Task: estimate the r²SCAN result for SrPtAgAl₅ (Imm2).
Answer: permittivity at 633 nm (ε1) 1.3 and permittivity at 633 nm (ε2) 22

Task: estimate the r2SCAN with spin–orbit coupling result for Na₂SrThSe₄ (P2/m).
Answer: valence spin splitting 0.00 meV, valence spin splitting coefficient α 0.00 eV Å, conduction spin splitting 0.00 meV and conduction spin splitting coefficient α 0.00 eV Å

Q: What does r2SCAN+rVV10 give for La₄NiTe₃ (Cmmm)?
A: The resistivity times mean free path along worst axis is 66.8 ×10⁻¹⁶ Ω m².

Q: What does r²SCAN give for HfNbB4 (Immm)?
A: The nearest neighbours (B–B) is 1.79 Å, the nearest neighbours (Hf–B) is 2.47 Å and the nearest neighbours (Nb–B) is 2.48 Å.

Q: What does r2SCAN with spin–orbit coupling give for C12H10Cl3NO3S (P21/m)?
A: The valence spin splitting is 0.00 meV, the valence spin splitting coefficient α is 0.00 eV Å, the conduction spin splitting is 0.00 meV and the conduction spin splitting coefficient α is 0.00 eV Å.

Q: What does r²SCAN give for the 197Au Mössbauer spectrum of La2AuZn (Fm-3m)?
A: The quadrupole splitting (Au) is 0.00 mm/s.

Q: What does r2SCAN+rVV10 give for C₁₂H₂₀Cl₈N₂Ni₃O₂ (P1̄)?
A: The electrons per atom (filled shells, N 2p) is 3.3, the band centre from the valence band top (filled shells, N 2p) is -7.01 eV, the electrons per atom (filled shells, H 1s) is 0.6, the band centre from the valence band top (filled shells, H 1s) is -6.18 eV, the electrons per atom (filled shells, Ni 3d) is 8.3 and the band centre from the valence band top (filled shells, Ni 3d) is -1.58 eV.

Q: What does r²SCAN give for magnesium dimolybdate (P2₁/c)?
A: The elastic constant (C11) is 119 GPa, the elastic constant (C12) is 45.9 GPa, the elastic constant (C13) is 6.2 GPa, the elastic constant (C22) is 88.8 GPa, the elastic constant (C23) is 6.0 GPa and the elastic constant (C33) is 33.1 GPa.

Task: estimate the r2SCAN+U result for MgTi14O25 (C2/c).
Answer: energy above hull 3 meV/atom and density 3.87 g/cm³

Q: What does HSE06 give for C₃H₁₄Cl₅N (Cc)?
A: The computed least direct gap is 7.25 eV and the computed band gap with spin-orbit coupling is 7.23 eV.

Q: What does r2SCAN+U give for Ba₄Y₂Cu₅PdO₁₄ (Pmmm)?
A: The mean Bader basin volume (Ba) is 22.1 Å³, the mean Bader basin volume (Y) is 11.9 Å³, the mean Bader basin volume (Cu) is 10.2 Å³, the mean Bader basin volume (Pd) is 17.2 Å³ and the mean Bader basin volume (O) is 12.3 Å³.

Task: estimate the r²SCAN result for Ba₂SrGa₂ (P3̄m1).
Answer: nearest neighbours (Sr–Ga) 3.35 Å and nearest neighbours (Ba–Ga) 3.41 Å

Q: What does r2SCAN+U give for ZnMnCr₂F₈ (C2/m)?
A: The mean spins with what they induce (Mn) is 5 μB and the mean spins with what they induce (Cr) is 4 μB.

Q: What does r²SCAN give for Hf₂Pt₉Ag (P4/mmm)?
A: The shear modulus is 86.1 GPa, the Young's modulus is 230 GPa, the Poisson ratio is 0.34, the density is 19.3 g/cm³, the hydrostatic bulk modulus is 234 GPa and the universal anisotropy index is 0.36.

Q: What does r²SCAN give for Na₂MgHfS₄ (P2/m)?
A: The mean Bader basin volume (Na) is 9.0 Å³, the mean Bader basin volume (Mg) is 5.7 Å³, the mean Bader basin volume (Hf) is 12.2 Å³ and the mean Bader basin volume (S) is 30.9 Å³.

Q: What does r2SCAN+U give for Rb₂UIBr₅ (Cm)?
A: The volume is 39.9 Å³ per atom.

Q: What does r²SCAN give for La₂AlGe₂ (C2/m)?
A: The interband ε2 (3 eV) is 15 and the interband ε2 (5 eV) is 9.1.

Q: What does r2SCAN+rVV10 give for C₆H₁₅Cu₆NS₅ (P1̄)?
A: The mean Bader basin volume (N) is 20.7 Å³, the mean Bader basin volume (H) is 6.2 Å³, the mean Bader basin volume (Cu) is 14.6 Å³, the mean Bader basin volume (C) is 11.0 Å³ and the mean Bader basin volume (S) is 21.1 Å³.

Task: estimate the r2SCAN+rVV10 result for BaTeSe₂ (P2/m).
Answer: hole mass (normal to the ab plane) 0.28 m_e, hole mass (along b) 0.48 m_e and hole mass (along a) 1.0 m_e

Q: What does r²SCAN give for Sc3PdCu2In3 (P-62m)?
A: The plasma frequency is 3.16 eV, the rms Fermi velocity is 3.77 ×10⁵ m/s, the resistivity times mean free path is 20.0 ×10⁻¹⁶ Ω m², the lowest plasma frequency is 1.95 eV, the highest plasma frequency is 4.72 eV and the resistivity times mean free path along best axis is 9.38 ×10⁻¹⁶ Ω m².

Task: estimate the r2SCAN+U result for K₃Fe₂(PO₄)₃ (C2/c).
Answer: formation energy -2.38 eV per atom

Q: What does r²SCAN give for MgFe₄Rh₅ (P4/mmm)?
A: The magnetisation is 1.54 T and the spin polarisation at Fermi level is -64 %.

Task: estimate the r2SCAN+rVV10 result for WTeSe (C2/m).
Answer: elastic constant (C46) -24.9 GPa

Q: What does r²SCAN give for Na₂UB₂O₇ (C2/c)?
A: The formation energy is -2.76 eV per atom.

Task: estimate the HSE06 result for Ba₄InNbO₈ (Cmmm).
Answer: computed band gap 4.60 eV

Q: What does r²SCAN give for ThHg₃ (P6₃/mmc)?
A: The colour CIELAB (L*) is 82, the colour CIELAB (a*) is 1, the colour CIELAB (b*) is 17 and the colour CIELAB (C*) is 17.

Q: What does r²SCAN give for Li₄Sn₃O₈ (R3̄m)?
A: The electron mass (in the ab plane) is 0.35 m_e and the electron mass (along c) is 0.51 m_e.

Task: estimate the r²SCAN result for BaCoAl₄Si₂ (P4/mmm).
Answer: wavelength (dip in reflectance) 510 nm and reflectance (dip in reflectance) 47 %

Task: estimate the r²SCAN result for CeNiSn (Pnma).
Answer: bulk modulus 72 GPa

Q: What does r2SCAN+rVV10 give for Ba₃Pd₄Bi₂As₂ (P3̄m1)?
A: The interband ε2 (3 eV) is 5.0 and the interband ε2 (5 eV) is 7.6.

Q: What does r²SCAN give for CsLi₃Y₂S₅ (Cmcm)?
A: The electron mass (along a) is 0.33 m_e, the electron mass (along c) is 2.3 m_e and the electron mass (along b) is 3.9 m_e.

Q: What does r2SCAN+rVV10 give for SrUBr6 (C2/c)?
A: The magnetic moment is 0.25 μB per atom.